With r2SCAN, we obtain for Al2ScNa3Se6 (C2/m) a mean Na Bader volume of 9.5 Å3, a mean Sc Bader volume of 10.7 Å3, a mean Al Bader volume of 5.8 Å3 and a mean Se Bader volume of 35.0 Å3.